a-In–Ga–Zn–O with cation ratio In:Ga:Zn = 2:3:1, In atom (bonded to 6 O at 2.09 to 2.25 Å), undefected host, quenched structure no. 2
functional: LAK on r2SCAN geometries
remark: such values missed their lab check, which had only other elements; a learned potential made the glass
quadrupole coupling C_Q of ¹¹⁵In: 200 MHz

Ru(0001)-p(2×2)-O (θ = 1/4, hcp sites), C atom (bonded to H and 2 C) of intact adsorbed Pt(MeCp)Me3, adsorbed at an areal density of 0.99/nm²
functional: r2SCAN on r2SCAN+rVV10 geometries
remark: partly dissociated, with a bond stretched by over 18%
Bader charge of C (ground state): -0.02 e
Bader charge of C (with the core hole, counting its charge): -1.23 e
adsorbate's gain of Bader electrons with the core hole (which overstates the charge transfer): 0.66